DFT results

* LuBiO4 in C2/c, (010)-oriented surface, 16.4 Å film: DFT-HSE06 calculated direct gap Eg,dir 2.441 eV